At the PBEsol level, GeSi4Sn3 (R3m, No. 160) (biaxial ε∥ = -2%, (0001) plane) shows a softest optical mode frequency at q = 0 (negative if unstable) of 28.52 cm⁻¹. At the r²SCAN+SOC level, Al3Ga2InSb6 (P3m1, No. 156) (biaxial ε∥ = -2%, (11-20) plane) shows a V/N of 29.3 Å^3/atom. At the LDA level, Cs2P2SO5 (Imm2) (+2% biaxial strain in the (001) plane, other dimensions held) shows a calculated band gap of 3.92 eV. At the PET-OMat-S (machine-learned potential) level, GeNi2SiY2 (P-6m2, No. 187) shows a V/N of 18.2 Å^3/atom. According to vdW-DF3-opt1, Al4MgPd5 (P4/mmm, No. 123) has a D(E) averaged from about 0.2 eV below to about 0.2 eV above EF of 0.338 states/eV per atom. At the CHGNet 0.3.0 (machine-learned potential) level, Ag7Ir (Fm-3m, No. 225) (biaxial ε∥ = +1.5%, (001) plane) (remark: without LO-TO splitting) shows a highest optical phonon frequency at Γ of 167 cm⁻¹. At the r2SCAN level, PbS2Zn (Pmn2_1, No. 31) shows a reciprocal of the direction-averaged inverse hole effective mass of 0.895 m_e. According to PBEsol, AgBr2Li4N (R-3m, No. 166) (with the lattice vectors of NaLi4NBr2) (remark: doubtful) has an average high-frequency dielectric constant of 5.361 and a static refractive index n(0) averaged over directions of 2.315.